{"formula": "dissociation step *CH2CH(CH2)O → *CH2CHO + *CH2 on the (110) facet of Mo", "xc": "optB88-vdW//rev-vdW-DF2", "remark": "the same calculation in rev-vdW-DF2 missed its lab check", "energy barrier for the surface reaction from the adsorbed initial state [eV]": 0.50}
{"formula": "the reaction TiBr* → Ti* + Br* on N/Ti-terminated TiN(100)", "xc": "RPBE//rev-vdW-DF2", "remark": "the top lies below the separated reactants or products", "energy barrier for the surface reaction from the adsorbed initial state [eV]": 0.98}